First-principles data

Crystal	Space group	System	Theory	Remark	Result
CuInAsCl	I212121	(100) plane strained biaxially by +2%	DFT (LDA)	-	energy relative to the unstrained cell 2.662 meV/atom; mean in-plane stress, positive in tension 0.878 GPa
Rh-Mg compound RhMg	Pm-3m	in the unit cell of RhAl	DFT-PBE	-	density of states within about 0.2 eV of the Fermi level 0.530 states/eV per atom; mean Fermi velocity 6.764 10⁵ m/s; Drude plasma energy (mean over directions) 7.469 eV; resistivity times mean free path, ρλ (mean over directions) 7.309 10⁻¹⁶ Ω m²
ordered AuGaSe0.5Te1.5	Fmm2	-	DFT-r2SCAN	-	calculated band gap 0.28 eV
ordered Mg0.5Cd0.5SnP2	I-4	(001) plane strained biaxially by +1%	DFT-PBEsol	-	calculated smallest direct gap 0.789 eV
PtNiGeSi	P21/m	-	optB88-vdW	-	density of states within about 0.2 eV of the Fermi level 0.362 states/eV per atom
Fe-Rh-Pd compound FeRh2Pd	P4mm	in the unit cell of FeCo2Pd	DFT-PBE	-	mean distance to the nearest neighbour 2.537 Å; mean distance from the Rh site to its 12 nearest neighbours 2.612 Å
Co5Ge2Si3	C2/m	+1.5% biaxial strain in the (001) plane, other dimensions held	MACE-MPA-0 (machine-learned potential)	-	energy relative to the unstrained cell 4.827 meV/atom; mean in-plane stress, positive in tension 4.240 GPa
glaserite-type K1.5Na0.5CrO4	-	uniaxial strain ε = +1% along [0001]	DFT (LDA)	doubtful	hole mass (harmonic mean over directions) 4.065 m_e
ordered Ta0.5Nb0.5Ga3	P4/mmm	-	DFT-r2SCAN	-	volume 15.6 Å³ per atom
Cs6FeNiO5	Cm	-	PBE+U	-	volume 26.7 Å³ per atom
ordered InP0.375As0.625	Pm	Pm site ordering, fraction of unlike pairs = 33%	GFN1-xTB (tight binding)	-	volume 27.5 Å³ per atom
Nb2TiWS8 (niobium titanium tungsten sulfide)	Cm	-	DFT-PBEsol	-	volume 20.9 Å³ per atom